Calculated properties

[MACE-MPA-0 (machine-learned potential)] SrPbHf2S4O2 (Imm2, #44): volume = 20.5 Å³/atom
[PET-OMAD-S (machine-learned potential)] Ca4Mg (I4/m, #87): volume = 36.4 Å³/atom
[DFT (r2SCAN)] LaYCo (Immm), +0.8% uniaxial strain along [100]: volume = 26.2 Å³/atom
[optB88-vdW] Sn3Se4TeS (Cm): volume = 27.4 Å³/atom